According to r2SCAN+rVV10, the etch step *NbBr + *Br → NbBr2(g) (the Nb is an adatom, and takes Br from the terrace) on (110) surface of niobium carrying 3.3 Br per nm² on the terrace (1.23 nm² surface cell) has a q_Bader(Br, reacting atom) at the TS of -0.69 e. According to r2SCAN+rVV10, the etch step *RhBr + *Br → RhBr2(g) (the Rh is an adatom, and takes Br from the terrace) on Rh(111) with 4.0 Br per nm² on its terrace (0.99 nm² cell) (remark: r2SCAN+rVV10's magnetism here may be an artefact) has a q_Bader(Br, reacting atom) at the TS of -0.33 e. At the r2SCAN+rVV10 level, the etch step *WBr2 + *Br → WBr3(g) (the W is an adatom, and takes Br from the terrace) on (110) surface of tungsten carrying 3.5 Br per nm² on the terrace (1.13 nm² surface cell) shows a q_Bader(Br, reacting atom) at the TS of -0.56 e. At the r2SCAN+rVV10 level, the reaction MoO2Br2 → MoO2Br* + Br* at a full inhibitor layer of bis(dimethylamino)dimethylsilane (bound by SiMe2(NMe2)2 → SiC6H17N2* + ½ H2; 2.0 per nm²), less one molecule per cell, on bare Mo(110) slab (1.54 nm² supercell) (remark: an unconfirmed saddle) shows a q_Bader of the reacting Br atom at the transition state of -0.58 e.